Computed values

formula & space group & theory & result \\
\hline
zircon-type GdVO₄ & - & r2SCAN+U & mean free path at which the normalized cumulative κph reaches 0.5 at 300 K in r²SCAN+U BTE calculations 38.6 nm; Γ_4ph/Γ_total of heat-carrying phonons at 300 K (r2SCAN+U, BTE) 6.6 % \\
Ni₄V₂O₉ & P3̄c1 & r2SCAN+U & mean free path at which the normalized cumulative κph reaches 0.5 at 300 K in r²SCAN+U BTE calculations 40.1 nm; Γ_4ph/Γ_total of heat-carrying phonons at 300 K (r2SCAN+U, BTE) 9.5 % \\
brownmillerite Ca₂Cr₂O₅ & - & r2SCAN+U & mean free path at which the normalized cumulative κph reaches 0.5 at 300 K in r²SCAN+U BTE calculations 13.9 nm; Γ_4ph/Γ_total of heat-carrying phonons at 300 K (r2SCAN+U, BTE) 14.3 %; fraction of bulk lattice thermal conductivity retained at a grain size of 50 nm (300 K, r2SCAN+U) 73.9 % \\
PtVO₃ & P1̄ & r2SCAN+U & mean free path at which the normalized cumulative κph reaches 0.5 at 300 K in r²SCAN+U BTE calculations 67.8 nm; Γ_4ph/Γ_total of heat-carrying phonons at 300 K (r2SCAN+U, BTE) 5.7 % \\
crednerite CuMnO₂ & - & r2SCAN+U & mean free path at which the normalized cumulative κph reaches 0.5 at 300 K in r²SCAN+U BTE calculations 64.7 nm; Γ_4ph/Γ_total of heat-carrying phonons at 300 K (r2SCAN+U, BTE) 15.0 % \\
GdCrTeO6 & P-31c & r2SCAN+U & mean free path at which the normalized cumulative κph reaches 0.5 at 300 K in r²SCAN+U BTE calculations 38.2 nm; Γ_4ph/Γ_total of heat-carrying phonons at 300 K (r2SCAN+U, BTE) 3.9 % \\
trilayer nickelate La₄Ni₃O₈ & - & r2SCAN+U & mean free path at which the normalized cumulative κph reaches 0.5 at 300 K in r²SCAN+U BTE calculations 15.3 nm; Γ_4ph/Γ_total of heat-carrying phonons at 300 K (r2SCAN+U, BTE) 8.7 %; fraction of bulk lattice thermal conductivity retained at a grain size of 50 nm (300 K, r2SCAN+U) 68.3 % \\
layered LiCrO2 & R-3m & r2SCAN+U & mean free path at which the normalized cumulative κph reaches 0.5 at 300 K in r²SCAN+U BTE calculations 16.9 nm; Γ_4ph/Γ_total of heat-carrying phonons at 300 K (r2SCAN+U, BTE) 21.3 % \\
Zn₃MnFe₈O₁₆ & P4̄m2 & r2SCAN+U & mean free path at which the normalized cumulative κph reaches 0.5 at 300 K in r²SCAN+U BTE calculations 167.7 nm; Γ_4ph/Γ_total of heat-carrying phonons at 300 K (r2SCAN+U, BTE) 5.0 % \\
fayalite (Fe₂SiO₄) & - & r2SCAN+U & mean free path at which the normalized cumulative κph reaches 0.5 at 300 K in r²SCAN+U BTE calculations 16.9 nm; Γ_4ph/Γ_total of heat-carrying phonons at 300 K (r2SCAN+U, BTE) 9.0 % \\
CuMg₄O₂(AsO₄)₂ & P1̄ & r2SCAN+U & mean free path at which the normalized cumulative κph reaches 0.5 at 300 K in r²SCAN+U BTE calculations 55.6 nm; Γ_4ph/Γ_total of heat-carrying phonons at 300 K (r2SCAN+U, BTE) 6.2 % \\
Bi₂FeGaO₆ & P1 & r2SCAN+U & mean free path at which the normalized cumulative κph reaches 0.5 at 300 K in r²SCAN+U BTE calculations 6.0 nm; Γ_4ph/Γ_total of heat-carrying phonons at 300 K (r2SCAN+U, BTE) 31.7 % \\
ScWO4 & Cmmm & r2SCAN+U & mean free path at which the normalized cumulative κph reaches 0.5 at 300 K in r²SCAN+U BTE calculations 37.3 nm; Γ_4ph/Γ_total of heat-carrying phonons at 300 K (r2SCAN+U, BTE) 5.0 % \\
CaFeO₂ & P4̄2₁m & r2SCAN+U & mean free path at which the normalized cumulative κph reaches 0.5 at 300 K in r²SCAN+U BTE calculations 26.3 nm; Γ_4ph/Γ_total of heat-carrying phonons at 300 K (r2SCAN+U, BTE) 5.3 % \\
Li₂NiF₄ & Imma & r2SCAN+U & mean free path at which the normalized cumulative κph reaches 0.5 at 300 K in r²SCAN+U BTE calculations 22.1 nm; Γ_4ph/Γ_total of heat-carrying phonons at 300 K (r2SCAN+U, BTE) 8.7 %; enhancement of lattice thermal conductivity by isotopic purification at 300 K (r2SCAN+U) 0.8 % \\
BaSrFe4O8 & P-31m & r2SCAN+U & mean free path at which the normalized cumulative κph reaches 0.5 at 300 K in r²SCAN+U BTE calculations 7.7 nm; Γ_4ph/Γ_total of heat-carrying phonons at 300 K (r2SCAN+U, BTE) 22.7 % \\
trirutile NiSb₂O₆ & - & r2SCAN+U & mean free path at which the normalized cumulative κph reaches 0.5 at 300 K in r²SCAN+U BTE calculations 96.0 nm; Γ_4ph/Γ_total of heat-carrying phonons at 300 K (r2SCAN+U, BTE) 3.0 % \\
ilmenite-type MnGeO₃ & R3̄ & r2SCAN+U & mean free path at which the normalized cumulative κph reaches 0.5 at 300 K in r²SCAN+U BTE calculations 56.0 nm; Γ_4ph/Γ_total of heat-carrying phonons at 300 K (r2SCAN+U, BTE) 6.0 % \\
Cd3CoFe8O16 & P-4m2 & r2SCAN+U & mean free path at which the normalized cumulative κph reaches 0.5 at 300 K in r²SCAN+U BTE calculations 119.8 nm; Γ_4ph/Γ_total of heat-carrying phonons at 300 K (r2SCAN+U, BTE) 4.0 % \\
Na₂Ni₃O₅ & P1̄ & r2SCAN+U & mean free path at which the normalized cumulative κph reaches 0.5 at 300 K in r²SCAN+U BTE calculations 33.0 nm; Γ_4ph/Γ_total of heat-carrying phonons at 300 K (r2SCAN+U, BTE) 4.2 % \\
LiVF₃ & R3c & r2SCAN+U & mean free path at which the normalized cumulative κph reaches 0.5 at 300 K in r²SCAN+U BTE calculations 11.1 nm; Γ_4ph/Γ_total of heat-carrying phonons at 300 K (r2SCAN+U, BTE) 25.1 % \\
Ba2V2O7 & P-1 & r2SCAN+U & mean free path at which the normalized cumulative κph reaches 0.5 at 300 K in r²SCAN+U BTE calculations 11.7 nm; Γ_4ph/Γ_total of heat-carrying phonons at 300 K (r2SCAN+U, BTE) 13.5 % \\
ZnTiV(PO₄)₃ & R3c & r2SCAN+U & mean free path at which the normalized cumulative κph reaches 0.5 at 300 K in r²SCAN+U BTE calculations 8.7 nm; Γ_4ph/Γ_total of heat-carrying phonons at 300 K (r2SCAN+U, BTE) 18.8 % \\
Ba₂MnTeO₆ & Fm3̄m & r2SCAN+U & mean free path at which the normalized cumulative κph reaches 0.5 at 300 K in r²SCAN+U BTE calculations 22.7 nm; Γ_4ph/Γ_total of heat-carrying phonons at 300 K (r2SCAN+U, BTE) 12.8 %; enhancement of lattice thermal conductivity by isotopic purification at 300 K (r2SCAN+U) 0.78 % \\
MoO(PO₄) & Cc & r2SCAN+U & mean free path at which the normalized cumulative κph reaches 0.5 at 300 K in r²SCAN+U BTE calculations 29.1 nm; Γ_4ph/Γ_total of heat-carrying phonons at 300 K (r2SCAN+U, BTE) 18.0 %; enhancement of lattice thermal conductivity by isotopic purification at 300 K (r2SCAN+U) 0.8 % \\
BaCu₃O₄ & Cmmm & r2SCAN+U & mean free path at which the normalized cumulative κph reaches 0.5 at 300 K in r²SCAN+U BTE calculations 9.0 nm; Γ_4ph/Γ_total of heat-carrying phonons at 300 K (r2SCAN+U, BTE) 8.5 %; fraction of bulk lattice thermal conductivity retained at a grain size of 50 nm (300 K, r2SCAN+U) 71 % \\
Cu5Cr2O10 & P-1 & r2SCAN+U & mean free path at which the normalized cumulative κph reaches 0.5 at 300 K in r²SCAN+U BTE calculations 31.0 nm; Γ_4ph/Γ_total of heat-carrying phonons at 300 K (r2SCAN+U, BTE) 18.5 % \\
Mn₃Fe₄V₆O₂₄ & P1̄ & r2SCAN+U & mean free path at which the normalized cumulative κph reaches 0.5 at 300 K in r²SCAN+U BTE calculations 9.6 nm; Γ_4ph/Γ_total of heat-carrying phonons at 300 K (r2SCAN+U, BTE) 14.2 % \\
Ni2Te3O8 & C2/c & r2SCAN+U & mean free path at which the normalized cumulative κph reaches 0.5 at 300 K in r²SCAN+U BTE calculations 37.4 nm; Γ_4ph/Γ_total of heat-carrying phonons at 300 K (r2SCAN+U, BTE) 6.0 % \\
CuCr₂O₄ & I4₁/amd & r2SCAN+U & mean free path at which the normalized cumulative κph reaches 0.5 at 300 K in r²SCAN+U BTE calculations 23.5 nm; Γ_4ph/Γ_total of heat-carrying phonons at 300 K (r2SCAN+U, BTE) 8.5 % \\
Ba₃Fe₂TiO₈ & Ama2 & r2SCAN+U & mean free path at which the normalized cumulative κph reaches 0.5 at 300 K in r²SCAN+U BTE calculations 30.2 nm; Γ_4ph/Γ_total of heat-carrying phonons at 300 K (r2SCAN+U, BTE) 6.0 % \\
Dy₂NiTcO₆ & P2₁/c & r2SCAN+U & mean free path at which the normalized cumulative κph reaches 0.5 at 300 K in r²SCAN+U BTE calculations 47.3 nm; Γ_4ph/Γ_total of heat-carrying phonons at 300 K (r2SCAN+U, BTE) 12.0 % \\